S1 Se2 Te3 Zn6 [P3m1, No. 156] was studied in r2SCAN, where its frequency of the lowest Γ-point optical mode (negative values denote imaginary frequencies) equals 28.68 cm^-1, its average lattice thermal conductivity at 300 K equals 7.441 W/(m K), its κ_lat ⊥ c at 300 K equals 8.280 W/(m K) and its isotropic average of the lattice thermal conductivity tensor at 300 K in the absence of isotopic disorder equals 7.683 W/(m K). Ir2 Mn1 Sc2 Sn1 [P-3m1, No. 164] was studied in LDA, where its electronic density of states near the Fermi level (within about 0.2 eV) equals 0.886 states/eV per atom, its spin polarization near EF equals -31.85 % and its largest on-site spin moment equals 3.269 Bohr magnetons. Within r2SCAN+D3(BJ), Mg1 Sc2 Te4 [R-3m, No. 166] is found to have a frequency of the lowest Γ-point optical mode (negative values denote imaginary frequencies) of 38.38 cm^-1. Within SCAN+rVV10, Ba1 Ge2 La1 Sn2 [P-3m1, No. 164] is found to have an electronic density of states near the Fermi level (within about 0.2 eV) of 0.470 states/eV per atom. Within r2SCAN, Ra1 Se3 Sr2 [P-3m1, No. 164] (-1% biaxial strain in the (11-20) plane) is found to have a (11-20) out-of-plane strain of 0.713 %. In the lab, CaV2O6 (C2/m) shows a formation enthalpy of -2330 kJ/mol, or -2.683 eV/atom (298 K). Within HSE06, calcium metavanadate [C2/m, No. 12] is found to have an enthalpy of formation of -2.7 eV per atom. Within PET-MAD-S 1.6 (machine-learned potential), Ge1 N4 Si1 Zn2 [I-4, No. 82] (-3% biaxial strain in the (001) plane, other dimensions held) is found to have an energy relative to the unstrained structure of 27.54 meV per atom and an average in-plane normal stress (+ tensile, − compressive) of -14.62 GPa. Within r2SCAN, Ag2 As2 Ca1 La1 [P-3m1, No. 164] is found to have an enthalpy of formation of -0.9 eV per atom.